Simulation summary

Q: What does MACE-MPA-0 (machine-learned potential) give for SiO2 (P6222) (-1.5% biaxial strain in the (10-10) plane)?
A: The lowest optical phonon at the zone centre (negative if imaginary) is -85.20 cm⁻¹.

Q: What does PET-MAD-S 1.6 (machine-learned potential) give for Cd4Be3SeTe6 (#160)?
A: The lowest optical phonon at the zone centre (negative if imaginary) is 19.56 cm⁻¹.

Q: What does PET-MAD-S 1.6 (machine-learned potential) give for Al2NP (#156)?
A: The lowest optical phonon at the zone centre (negative if imaginary) is 171.6 cm⁻¹.

Q: What does GGA-PBEsol give for ordered PbS0.25Se0.75 (#123) (uniaxially strained by -3% along [001])?
A: The lowest optical phonon at the zone centre (negative if imaginary) is 11.11 cm⁻¹.

Q: What does GGA-PBEsol give for AuZn3 (#221)?
A: The lowest optical phonon at the zone centre (negative if imaginary) is 77.16 cm⁻¹.

Task: estimate the GGA-PBE result for MgSnSi2O7 (#5).
Answer: lowest optical phonon at the zone centre (negative if imaginary) 106.6 cm⁻¹ and mean electronic relative permittivity 3.212

Task: estimate the MACE-MPA-0 (machine-learned potential) result for SrMgTi2O6 (#121).
Answer: lowest optical phonon at the zone centre (negative if imaginary) -183.6 cm⁻¹

Q: What does MACE-MPA-0 (machine-learned potential) give for CSi2N4 (#11) (uniaxially strained by -1% along [010])?
A: The lowest optical phonon at the zone centre (negative if imaginary) is -215.1 cm⁻¹.